First-principles data

* glaserite-type K3LuV2O8: r²SCAN electrons per atom (filled shells, V 3d) 3.0, band centre from the valence band top (filled shells, V 3d) -2.81 eV, electrons per atom (filled shells, O 2p) 4.9, band centre from the valence band top (filled shells, O 2p) -1.73 eV
* C18H26CuN4O8S2 [P-1, triclinic]: r2SCAN+rVV10 mean electron mass 35.00 m_e
* calcium magnesium tin fluoride (CaMgSnF6) [P312, trigonal]: r²SCAN bulk over shear modulus 3.27, longitudinal sound speed 4.99 km/s, transverse sound speed 2.32 km/s, mean sound speed 2.62 km/s, Debye temperature 316 K, minimum lattice thermal conductivity 0.88 W/(m K)
* intermetallic Hf3FePd12 [P4/mmm, tetragonal]: r²SCAN states at the Fermi level 0.099 per eV per atom
* hexagonal Laves phase LuOs2: r²SCAN field gradient Vzz (Lu) -1.24 ×10²¹ V/m², field gradient's asymmetry (Lu) 0.00, quadrupole coupling size (Lu) 105 MHz, highest NQR line (Lu) 22.5 MHz
* copper tin silicide (Cu6SnSi) [Pmm2, orthorhombic]: r²SCAN bulk modulus 139 GPa
* intermetallic Ba3Pd4In4 [Immm, orthorhombic]: r²SCAN wavelength (dip in reflectance) 520 nm, reflectance (dip in reflectance) 42 %
* TlOs(SO4)2 [C2/m]: r²SCAN electron density of states mass 17 m_e, effective density of conduction states at 300 K 1.8e+21 per cm³, distance to the next conduction band of its spin 1.44 eV, hole mass 11 m_e, hole density of states mass 8.5 m_e, effective density of valence states at 300 K 6.2e+20 per cm³